Simulation summary

orthorhombic ZnAl2SiN4 [Pmn2_1] by r2SCAN+rVV10 => mass density 4.10 g/cm3, E_compound − E_competing phases -5 meV/atom, energy of cohesion 5.50 eV/atom
Bi12Se19 [P21/m] by r2SCAN+rVV10 => mean atomic volume 30 Å³ per atom
orthorhombic GaCrSiO5 [Pnma] by r2SCAN, with HSE06's ε∞ => static relative permittivity 8
CaAcCu4 [Immm] by DFT (r2SCAN) => magnetic moment 0.0 Bohr magnetons per atom
rhombohedral Al5GeP4 [R3m] by DFT (PBEsol) => K_0 80 GPa
monoclinic Ta2TeO8 [P2_1/c] by DFT (r2SCAN) => elastic shear modulus 92 GPa, Young's modulus (Y) 222 GPa
trigonal LiPtSb2 (10-13) [P-3m1] by DFT (r2SCAN) => work function φ 4.0 eV
CsAc3Sb2S2 [R-3m], (01-18) surface by r2SCAN+rVV10 => surface energy σ 0.5 J/m2
cubic Hg3Ge23 [Pm-3n] by r2SCAN+rVV10 => mass density 6.37 g/cm3, energy of cohesion 3.64 eV/atom
tetragonal Ni29Al5P5 [P4mm] by DFT (r2SCAN) (remark: the magnetic order is undecided) => magnetic moment 0.1 Bohr magnetons per atom
cubic Re25Cd4 (100) [I-43m] by DFT (r2SCAN) => surface energy σ 2.5 J/m2
pseudowollastonite-type BaGeO3 [C2/c] by derived from a search for surface states (r2SCAN) (remark: may differ on a face or cut of like energy) => bulk bandgap retention at the surface with a semilocal functional 81 %
monoclinic Cs2HfW2TeO12 (101) [C2/m] by DFT (r2SCAN) => E_vac − E_VBM 5.2 eV
Mg2PdO4 [P4122], Li on Mg's site by r2SCAN+rVV10, against HSE06's band edges => depth of the impurity acceptor level above the top of the valence band 0.71 eV, ionisation energy of the defect's deepest level with respect to the closer band edge 0.71 eV
orthorhombic Sr7In3O2 [Cmmm] by DFT (r2SCAN) => mean atomic volume 29 Å³ per atom
rhombohedral InMo3Re3Te6Se2 (11-23) [R3] by r2SCAN+rVV10 => surface energy σ 0.5 J/m2